Computed values

Compound	Case	Functional	Remark	Most stable defect charge state with the Fermi energy at the top of the silicon valence band [e]	Stable defect charge at the n-type limit of the Si gap (E_F = E_CBM) [e]
interface model 2 of SiO2 on Si(001)	Si dangling bond (backed by three Si, a centre of the Pb family) near the interface, in the silicon, 1.1 Å away from interface 1	HSE06	one site in one model; shallow levels aren't counted	0.00	-1
HfO2/SiO2 on Si(110)	Si dangling bond (backed by three Si, a centre of the Pb family) near the interface, 0.9 Å into the Si from interface 4, the lower (110) face of Si against SiO2	HSE06	one site in one model; shallow levels aren't counted	1	-1